DFT results

Within LDA, the neutral Hf vacancy (VHf) (site 2 of 2) in ordered Hf0.75Zr0.25S2 [C2/m] (24-site supercell) (remark: doubtful: the moment doesn't fit the electron count, so bands are partly filled on this k-mesh) is found to have a net spin moment of the cell of 0.585 μB and a largest spin moment on one atom of 0.078 μB.